Simulation summary

diamond cubic Si [Fd-3m], interstitial Sc, charge 0, spin 3/2, about Td symmetry, nucleus: Si with 4 Si at 2.35 Å, 9.73 Å from the atom with the most spin, mean of 12 alike | hybrid DFT (HSE06) (remark: the ground state is unsure; sensitive to the k-mesh; the isotropic part lacks core polarization) | ²⁹Si A-tensor principal component of least magnitude: -3.29 MHz | intermediate-magnitude principal value of the ²⁹Si hyperfine tensor: -3.38 MHz | largest-magnitude principal value of the ²⁹Si hyperfine tensor: -3.48 MHz